Calculated properties

SiO₂/4H-SiC(11̄00) interface with one nearby Si atom replaced by C, 2.0 Å past interface 1 into 4H-SiC, position bonded to 4 carbon atoms | TASK (remark: one site in one model; one charge is only metastable; the same calculation in HSE06 missed its lab check) | position of the -1/-2 charge transition level relative to the valence-band maximum of 4H-SiC: 3.25 eV